DFT results

r2SCAN+rVV10 with HSE06 band edges gives Se vacancy in TlSbP2Se6 (P21) (site 2a at 0.09 0.7 0.23, in the growth that favours it most) (remark: further charges may be stable) a formation energy at the VBM for charge state +2 of 0.11 eV, a formation energy at the VBM for charge state +1 of 0.33 eV and a formation energy at the VBM for charge state 0 of 0.58 eV.